Simulation summary

According to r2SCAN, a B–H defect pair (B_Be–H_i) in bromellite (BeO) (charge -2, C1 symmetry, local vibrational mode: the highest of 3, mainly a stretch of B-H) has a proportion of the vibrational mode's kinetic energy localised on the hydrogen of the defect of 0.92, a proportion of the vibrational mode's kinetic energy localised on the boron of the defect of 0.07 and an angle of the mode eigenvector to the crystallographic c axis at the defect's hydrogen atom of 63 deg.
According to HISS, interstitial hydrogen in amorphous indium zinc oxide (In:Zn = 1:5) (Δμ = 0 relative to ½H2, EF = CBM, sample 6 with 150 atoms) (remark: a learned potential made the glass; not checked against measurements) has a ΔEf of the most stable configuration among the sites, q = +1 of -0.65 eV and an energy of formation at the most favourable site (charge -1, only the hydride included at -1) of 0.07 eV.
At the r2SCAN+rVV10 level, an isolated slab with 6 metal-atom layers built from bulk ferroelectric Pca21 HfO2 in the (100) orientation (polarization along c, NH substituted for O on both surfaces, 1 per surface per 25 Å² cell) (remark: not checked against measurements) shows an in-plane surface stress τ in the direction of the 5.01 Å cell vector (positive in tension) of 0.25 N/m, a surface stress perpendicular to the 5.01 Å cell edge (tensile positive) of 0.29 N/m and a shear surface stress abs(f12) (axis 1 along the 5.01 Å lattice vector) of 5.56 N/m.
At the r2SCAN+rVV10 level, ZnEt2 adsorbed on amorphous Al2O3 with 7.2 OH per nm² (associative (non-dissociative) adsorption at 0.45 nm⁻²) (remark: one small patch, and a learned potential made the glass; the surface is metastable, as it has a lower form; at best metastable, as a reacted form is lower in r2SCAN+rVV10) shows a Bader charge on the adsorbate (net, positive for electron loss) of -0.03 e and a vacuum energy level shift on adsorption of 0.12 eV.